CF2 adsorbed on TiN(111), with a full layer of NH in the places of the next N, coverage 1.08 per nm², intact by vdW-DF2 (remark: an idealized termination; at best metastable, as a reacted form is lower in r2SCAN+rVV10) -> length of the shortest adsorbate-to-surface C-Ti bond 2.15 Å